Simulation summary

Within r²SCAN, ordered RbIn0.5Ga0.5S2 (space group P2/m, No. 10) is found to have a ⟨d⟩ from the Ga site to its 6 NNs of 2.546 Å. Within PBEsol, Hf2SnSb3 (space group P-4m2, No. 115) (+0.75% (100) biaxial strain) (remark: without LO-TO splitting) is found to have a top zone-centre optical mode of 203 cm^-1. B1 indium nitride (-1.6% (110) biaxial strain) was studied in PBEsol, where its strain energy equals 7.565 meV atom⁻¹ and its average of the two in-plane principal stresses (tension taken as positive) equals -6.159 GPa. Within PBEsol+SOC, VCo3Al2 (space group P4/mmm) is found to have a magnetic moment of 0.36 μB per atom. Within r2SCAN+D3(BJ), tellurium disulfide (space group R-3m, No. 166) is found to have an average volume per atom of 24.9 Å3/atom. Within LDA, Al3P2As (space group I-4m2, No. 119) is found to have a lowest optical-branch frequency at the BZ center (negative for an imaginary mode) of 103.5 cm^-1. ordered In0.5Ga0.5P0.25As0.75 (space group R3m, No. 160) (under 2 GPa pressure) was studied in HSEsol, where its calculated smallest direct gap equals 0.626 eV. Within LDA, Ga2Al3P2Sb3 (space group R3m) is found to have an average volume per atom of 24.6 Å3/atom.